* a-SiO<sub>2</sub> surface at a coverage of 4.1 OH/nm², band of the rock of CH3 bonded to C (mixed with the C-C stretch of CH3 bonded to C; the 2nd highest in wavenumber of 3 such; one mode per cell) at the reacting site after the step O-H* + SiMe3(OEt) → O-SiMe2(OEt)* + CH4, 1.5 nm² cell: r2SCAN+rVV10 (remark: not checked against measurements; one small patch, and a learned potential made the glass; the product may have lower forms) infrared intensity (per cell, field normal to the surface) 8.7 km/mol
* H–Si(100)(2×1) with one Si–H bond per dimer atom, band of the skeletal bend at CH bonded to two C and Ru (mixed with the skeletal bend at Ru bonded to five C and two Si; bend of CH bonded to two C and Ru; the higher in wavenumber of 2 such; one mode per cell) at the reacting site after the step Si-H* + Ru(EtCp)(dmpd) → Si-Ru(EtCp)* + Hdmpd (dmpd = 2,4-dimethylpentadienyl), 1.2 nm² cell: PBEsol (remark: not checked against measurements; the product may have lower forms; rough, from few k-points) infrared intensity (per cell, summed over both in-plane directions) 5.3 km/mol
* (0001) surface of β-Si<sub>3</sub>N<sub>4</sub> bearing 6.0 NH<sub>2</sub> and 6.0 NH per square nanometer, band of the O-C stretch of CH3 bonded to O (2 modes per cell) at the reacting site after the step N-H* + Si(nPr)(OMe)3 → N-Si(nPr)(OMe)2* + MeOH, 1.5 nm² cell: r2SCAN+rVV10 (remark: not checked against measurements; the product may have lower forms) infrared intensity (per cell, field normal to the surface) 61 km/mol
* a-InGaZnO<sub>4</sub> surface at a coverage of 6.9 OH/nm², band of the twist of SiH2 bonded to two O (one mode per cell) at the reacting site after the step O-SiH2(NHtBu)* + H2O → O-SiH2(OH)* + tBuNH2 (earlier: SiH2(NHtBu)2 binds at O-H and loses NHtBu as tBuNH2), 1.2 nm² cell: rev-vdW-DF2 (remark: not checked against measurements; one small patch, and a learned potential made the glass; the product may have lower forms) infrared intensity (per cell, field normal to the surface) 0.3 km/mol